B_Sn defect in a free-standing 1T-SnS<sub>2</sub> monolayer; r²SCAN+rVV10 (remark: the same atoms are lower as another defect; such values missed their lab check); transition level above valence band (+2/+1) -0.15 eV; transition level below conduction band (+2/+1) 2.10 eV; transition level relative to the vacuum level (+2/+1) -7.26 eV
h-BN [P6<sub>3</sub>/mmc, no. 194], point defect O<sub>i</sub>; G0W0 from r²SCAN + r²SCAN+rVV10 relaxation energies (remark: a lower state may be missing; the host's gap may be too narrow; not converged with the cell's size; not checked against measurements); transition level above valence band (0/-1) 2.92 eV; transition level above valence band (-1/-2) 2.93 eV